{"formula": "a-HfO2 (6.7 OH/nm²)", "case": "surface Hf atom (bonded to 6 O, and to Cl of the adsorbate; 3.1 Å below the adsorbate-free surface's top heavy atom) beside intact adsorbed SnCl4, at a coverage of 0.84/nm²", "xc": "HSE06 ΔSCF on r²SCAN+rVV10 geometries", "remark": "its lab check passed, but had no case like this; one small patch, and a learned potential made the glass; less sure for a transition metal in a compound", "binding energy offset of the hafnium 4f7/2 photoemission peak from the substrate's own peak [eV]": 0.60}